formula; space group; case; theory; remark; result
InGaZnO₄ (amorphous, low density, 4.75 g/cm³); -; "In atom (neighbours O at 2.10, 2.11, 2.14, 2.21 and 2.38 Å; nearest metal Zn at 2.75 Å; 5.88 Å from the defect) at an O vacancy holding one H (charge 0; as H on metal; the missing O was bonded to 2 In and 1 Ga; nearest metals Ga at 1.6 Å, In at 2.3 Å, In at 3.2 Å, Ga at 3.3 Å and In at 3.6 Å)"; LAK on r2SCAN geometries; "not checked against measurements; a learned potential made the glass; the isotropic part lacks core polarization; this form is never the stable one in HSE06"; "isotropic hyperfine constant A_iso of ¹¹⁵In 92.0 MHz; ¹¹⁵In HFCC (smallest-magnitude principal component) 89.0 MHz; principal hyperfine parameter A_ii of ¹¹⁵In (second largest in magnitude) 89.0 MHz; ¹¹⁵In hyperfine coupling tensor principal component (largest in magnitude) 99.0 MHz"
amorphous In-Ga oxide (In:Ga = 1:1); -; "O atom (bonded to 2 In and 1 Ga; 3.21 Å from the defect) at an O vacancy (charge +2; the missing O was bonded to 2 In and 1 Ga; nearest metals Ga at 2.5 Å, In at 2.5 Å, In at 2.6 Å, Ga at 2.7 Å and In at 3.4 Å)"; LAK on r2SCAN geometries; "such values missed their lab check; a learned potential made the glass"; electric quadrupole coupling constant C_Q of the O-17 nucleus 5.71 MHz
monoclinic HfO2(001) between TiN(111) electrodes; -; "Hf atom (bonded to 6 O at 2.00 to 2.29 Å; 2.5 Å into the monoclinic HfO2(001) from the electrode's outer plane) in a stack"; LAK ΔSCF on r2SCAN geometries; "atoms' shifts narrowly missed their lab check; one small model of the interface; the oxide's binding energies are probably too high"; Hf 4f XPS binding energy difference (solid vs. Fermi level minus gas-phase HfF₄ vs. vacuum level) -8.76 eV
Ge(100)-(2×1), with one OH and one H on each dimer, and every OH on the same side of the row; -; "band of the N-C stretch of CH3 bonded to N (mixed with the C-C stretch of CH3 bonded to C; skeletal bend at Hf bonded to three N and O; the lower in wavenumber of 2 such; one mode per cell) at the reacting site after the step O-H* + Hf(NEtMe)4 → O-Hf(NEtMe)3* + HNEtMe, 1.3 nm² cell"; GGA-PBEsol; the product may have lower forms; harmonic normal-mode frequency 1018 cm⁻¹
Si-C cleavage by HF₂⁻(aq) in Si(OH)₃-C(SiH₃)₃ (cluster model for SiC or SiCO); -; explicit solvation by 3 further H2O, 1 mol dm⁻³ etchant, by an associative mechanism; B3LYP-D4/C-PCM; this method missed its lab check; free energy rise between the two structures that determine the ωB97M-V barrier (25 °C) 103.3 kJ mol⁻¹
Y-doped wurtzite GaN with Y on 25% of cation sites; -; σ = 0, Ga₃₆Y₁₂N₄₈ SQS (one configuration), homogeneous P reversal, wurtzite → h-BN-like → inverted wurtzite; DFT-LDA; -; spontaneous polarization P_s (half the switched charge along c) 115.0 μC cm⁻²
the aqueous cleavage of the Ge-O bond of Ge(OH)2F-OSiH3 (a cluster model of SiGe's oxide) by HF with H3O⁺; -; 3 further explicit waters, etchant at 1 mol/L, its parts already together, associative path; PBE0-D3(BJ)/SMD//B3LYP-D4; this method missed its lab check; "ΔG of adduct intermediate IM4 with respect to the separate reactants at 25 °C 22.4 kJ mol⁻¹; free energy of intermediate 5 (adduct) at 25 °C with respect to the separated reactants 28.7 kJ mol⁻¹; Gibbs free energy of TS6 (Ge-O bond cleavage) relative to the separated reactants at 25 °C 45.0 kJ mol⁻¹; Gibbs free energy change from the separated reactants to the product complex at 25 °C 19.8 kJ mol⁻¹"
monoclinic HfO₂; P2₁/c; complex of an interstitial H atom and a S dopant on an O site, q = +1, 3-coordinate O site, point group C1; r2SCAN meta-GGA; -; "H–O bond length at the defect 0.974 angstrom; d(H···O) from the defect H to the closest acceptor it faces 1.888 angstrom; net integrated spin magnetization 0 μ_B"
amorphous Al₂O₃ surface with an OH density of 7.2 nm⁻²; -; reaction O-H* + Mo(cht)(CO)3 → O-Mo(CO)3(cht·H)* (Mo(cht)(CO)3 = tricarbonyl(cycloheptatriene)molybdenum), 1.11 nm² supercell, gas pressure 10 Pa; transition-state theory on r2SCAN+rVV10; "this method missed its lab check on sticking probabilities; a lower path may exist; includes a surface proton's move; one patch of a glass that a learned potential made; the product can fall back, so it assumes a further step that takes 1 s; the slab has a lower form; with estimated vibrations"; "log10(net TOF / s⁻¹) at 150 °C, without competing reactions -9.7; log10(net TOF / s⁻¹) at 250 °C, without competing reactions -10.8; log10(net TOF / s⁻¹) at 350 °C, without competing reactions -11.5; log10(net TOF / s⁻¹) at 450 °C, without competing reactions -12.0"
bare Cu(111) versus methylated amorphous SiO2 (a model of SiOCH), with 2.8 Si-CH3 and 1.4 OH per nm²; -; "initial uptake of tricarbonyl(2,3-dimethylbutadiene)ruthenium after the inhibitor 3-hexyne (100 Pa; a full layer wherever it stays), precursor at 10 Pa"; transition-state theory on rev-vdW-DF2//r2SCAN+rVV10 (no better than guessing on published processes); "this method missed its lab check on sticking probabilities; first steps on ideal surfaces, not a film's selectivity; one patch of a glass that a learned potential made; the limits are for a further step that takes 1 s or no time; the slab may have a lower form; this approach missed its lab check on selectivity; uptake on Cu(111) may be too low; uptake on SiOCH may be too low"; "lower limit of log10 of the uptake-rate ratio Cu(111)/SiOCH at 250 °C -13.0; upper bound on log10 of the uptake-rate ratio, Cu(111) to SiOCH, at 250 °C -6.9"
HfO₂/SiO₂ (La-doped) on Si(001); -; "Si atom (bonded to 3 Si at 2.35 to 2.42 Å; 0.0 Å from the defect's centre; 0.4 Å into the Si from the Si/SiO2 interface at the channel's lower face) at a Si dangling bond (backed by three Si) (charge -1; 0.4 Å into the Si from the Si/SiO2 interface at the channel's lower face) in a stack"; r2SCAN ΔSCF on HSE06 geometries; "atoms' shifts narrowly missed their lab check; one small model of the interface; the frozen core made Si's shifts 12% too large in test molecules"; binding-energy shift of the Si 2p photoemission line from its mean position in the defect-free Si interior -1.53 eV
β-Si3N4(0001) with 6.0 F and 6.0 NH per nm²; -; ligand transfer F* + BCl3 → Cl* + BFCl2, which hands Cl to a top Si atom (originally bonded to 3 N and 1 F), 1.50 nm² cell; r2SCAN+rVV10; this method missed its lab check on barriers; "E(TS) − E(adsorbed state) 1.57 eV; saddle-point energy relative to the separated reactants 1.19 eV; activation energy of the reverse reaction, measured from the adsorbed products 1.43 eV; max_(i<j) (E_j − E_i) along the reaction path, including desorption 1.57 eV"
reaction Ti(N(CH3)2)2(NH2)(Cp)* + H* → Ti(N(CH3)2)(NH2)(Cp)* + HN(CH3)2* on N/Ti-terminated TiN(100); -; -; harmonic transition-state theory on RPBE//rev-vdW-DF2; -; "base-10 logarithm of the per-site forward rate constant in s⁻¹ at 200 °C and unit coverages 2.9; base-10 logarithm of the per-site forward rate constant in s⁻¹ at 300 °C and unit coverages 4.8; base-10 logarithm of the per-site forward rate constant in s⁻¹ at 400 °C and unit coverages 6.1; log10 of the site-normalized backward rate constant in s⁻¹ at unit coverages, 300 °C -8.3"
SiMe3(OMe) adsorbed on bare CoSi2(111), ending in a Si-Co-Si trilayer; -; molecular adsorption, coverage 0.91 nm⁻²; rev-vdW-DF2; -; shortest interfacial O-Si bond, adsorbate O to substrate Si 2.05 angstrom
isolated Xe⁰–Pt⁰ atom pair; -; lowest state found, head-on (180° c.m. scattering), c.m. energies; scalar-relativistic r2SCAN; "not checked against measurements; lacks spin-orbit coupling, which matters here"; "closest-approach distance at 1 eV 2.075 angstrom; closest-approach distance at 3 eV 1.955 angstrom; closest-approach distance at 10 eV 1.762 angstrom; closest-approach distance at 30 eV 1.540 angstrom; closest-approach distance at 100 eV 1.274 angstrom"
SiH₃CH₂CHCH₂ adsorbate on IrSi(011) with Si termination, indexed with axes b < a < c; -; -; detailed balance with unit sticking on r2SCAN+rVV10//rev-vdW-DF2; "the same calculation in rev-vdW-DF2 missed its lab check on binding energies; a pose with a barely broken bond is lower; some starts fell apart, so it may be short-lived"; "log10 of the thermal desorption rate constant k_des in s⁻¹ at 200 °C 2.9; log10 of the thermal desorption rate constant k_des in s⁻¹ at 300 °C 5.5; log10 of the thermal desorption rate constant k_des in s⁻¹ at 400 °C 7.4"